Calculated properties

## chromium oxide trifluoride [P4_1], neutral O monovacancy (V_O), 40 atoms/cell
DFT-LDA results
total magnetic moment per cell: 10 μB
maximum spin magnetic moment on a single atom: 2.662 μB

## Mg-Y-Pd-Ga compound Mg3Y3PdGa2 [P31m], neutral Pd-on-Mg antisite defect (Pd_Mg), pure-element reservoirs, 27-atom supercell
PET-OMat-S (machine-learned potential) results
E_form: -0.6 eV

## Mg-Sn compound MgSn2 [P-62m]
HSE06 hybrid DFT results
DOS within ~0.4 eV of EF: 0.446 states/eV per atom

## SrMnF6 (strontium manganese fluoride) [R-3m], (11-20) face, 10.7 Å thick layer
r2SCAN+rVV10 results
E_vac − E_VBM: 9.0 eV

## Fe-Sn compound Fe5Sn [P-3m1], (10-10) face, 14.2 Å thick layer
r2SCAN meta-GGA results
electron work function: 4.0 eV

## Hf2SnS6 [P-31m]
HSE06+D3 results
lattice parameter along the a axis: 6.294 Å
lattice constant c: 6.086 Å
density: 5.313 g/cm3
nearest-neighbor distance averaged over all atoms: 2.544 Å
average interlayer spacing: 6.085 Å

## Cs2YbCl4 (cesium ytterbium chloride) [I4/mmm]
r2SCAN meta-GGA results
V/N: 35 Å³ per atom

## Cr3Si4 [I4/mmm], (110) surface, 10.7 Å film
DFT-LDA results
electron work function: 4.7 eV

## HfSnS2Te2 [P3m1], As substitutional on Te (As_Te) (site 4 of 4), substituted fraction x = 1/12
PET-OMat-S (machine-learned potential) results
remark: doubtful: it includes the strain energy of another functional's geometry
ΔE_sub: 0.7 eV

## Zr4AsSe2S3 [C2/m]
r2SCAN meta-GGA results
V/N: 22 Å³ per atom

## ZrTiPd2Cu2In2 [P-4m2], Pb substitutional on In (Pb_In) (14-fold site), substituted fraction x = 1/8
r2SCAN meta-GGA results
lattice parameter along the a axis: 4.517 Å
lattice constant c: 6.478 Å
average distance from the dopant site to its 14 nearest neighbors: 3.032 Å
volume change per atom: 0.620 %

## SiSn [I2_13], (001) face, H-passivated thin film, t = 3.6 Å
r2SCAN+SOC results
E_vac − E_VBM: 4.9 eV

## lithium zinc germanate [Pmn2_1], neutral Ge-on-Zn antisite defect (Ge_Zn), 32 atoms/cell
DFT (PBEsol) results
calculated largest spacing between adjacent energy levels near the Fermi level: 1.832 eV
calculated energy of the lowest unoccupied state relative to the highest occupied state: 1.832 eV

## Nb-Rh-Al compound NbRhAl2 [P4/mmm], (110) face, 4.1 Å thick layer
r2SCAN meta-GGA results
E_surf: 1.9 J m-2

## Nb-W compound NbW [Cmmm]
HSE06 hybrid DFT results
DOS within ~0.2 eV of EF: 0.615 states/eV per atom
Fermi velocity averaged over the Fermi surface: 7.768 10⁵ m/s

## Mg2CdHg2Te5 (magnesium cadmium mercury telluride) [C222]
HSE06 hybrid DFT results
density: 5.745 g/cm3
nearest-neighbor distance averaged over all atoms: 2.815 Å
lattice parameter along the a axis: 6.540 Å
unit-cell edge length b: 32.45 Å
lattice constant c: 6.537 Å
Cd–neighbour distance averaged over the 4 closest atoms: 2.840 Å